Simulation summary

[HSE06] α-quartz SiO2, substitutional iron on the silicon site, charge -2, spin 2, about C2 symmetry, nucleus: O with 2 Si at 1.60 to 1.61 Å, 3.54 Å from the atom with the most spin, mean of 2 alike: principal ¹⁷O hyperfine value (smallest in size) = 0.19 MHz, principal ¹⁷O hyperfine value (middle in size) = 0.19 MHz, principal ¹⁷O hyperfine value (largest in size) = -0.53 MHz, core-polarization part of the isotropic ¹⁷O hyperfine coupling = 0.01 MHz